Formula  Method  Remark  Increase in stack thickness [Å]  Excess energy per cation over the crystalline oxide [eV]
amorphous SiO₂/HfO₂ with a dipole layer of Ca oxide  r2SCAN  a learned potential made the glass  2.06  -0.651
a-SiO₂/a-HfO₂ (oxide layer: 75% Be + 25% Dy)  r2SCAN  a learned potential made the glass  1.44  0.320